{"formula": "amorphous InGaZnO4 with 6.9 OH per nm²", "case": "surface In atom (bonded to 5 O, and to Cl of the adsorbate; 1.2 Å below the adsorbate-free surface's top heavy atom) beside reacted TaCl5 (split into Cl4Ta (on In and O) and Cl (on Ga)), coverage 0.86 per nm²", "xc": "r2SCAN ΔSCF on r2SCAN+rVV10 geometries", "remark": "its lab check passed, but had no case like this; one small patch, and a learned potential made the glass; the surface is metastable, as it has a lower form; its calibration, in a metal, may not carry over; other products may be lower", "core-level In 3d5/2 binding energy (from the vacuum level of the adsorbate-free surface, calibrated to one measured line) [eV]": 449.55}